Computed values

When alpha-quartz GeO2 [P3121] (+1.5% uniaxial strain along [1-100], other dimensions held) is calculated with HSE06, the electron band mass is 0.42 m_e.
We ran optB88-vdW on Mo2W2Se3Te5 [P3m1] (-4.5% biaxial strain parallel to (0001), zero out-of-plane strain) and found that its electron band mass is 0.42 m_e.
When C20H10F8O4 [P-1] is calculated with HSE06+D3(BJ), the electron band mass is 3.80 m_e.
When C10H6S2 [P-1] is calculated with HSE06+D3, the electron band mass is 1.54 m_e.
We ran HSE06 on R-niobium pentoxide [C2/m] and found that its electron band mass is 0.63 m_e. In experiments on Nb2O5 (phase not stated), the electron mass is 3 m_e (density-of-states).
When BiInO3 [Pna21] (+1.6% uniaxial strain along [010]) is calculated with r2SCAN, the electron band mass is 0.93 m_e.
When LuLiTe2 [R-3m] is calculated with vdW-DF-cx, the electron band mass is 0.37 m_e.
We ran PBEsol+D3 on Cs3Cl2Br [P-3m1] and found that its electron band mass is 0.37 m_e.